| Formula | Theory | Valence offset (film less substrate) [eV] | Conduction offset (film less substrate) [eV] |
|---|---|---|---|
| HfO2(010) [Pbca] grown on triclinic Ca2V2O7(101) | r2SCAN+rVV10 with HSE06 band edges | -1.05 | 0.448 |
| tetragonal BaTe2(112) grown on trigonal HfSe2(0001) | r2SCAN+rVV10 with HSE06 band edges | 0.894 | 0.975 |
| orthorhombic ScAlN2(110) [wurtzite (10-10)] grown on zinc-blende ZnTe(110) | r2SCAN+rVV10 with HSE06 band edges | -1.66 | 0.514 |
| tetragonal SnO(001) grown on tetragonal Li2CN2(101) | r2SCAN+rVV10 with HSE06 band edges | 0.920 | -3.76 |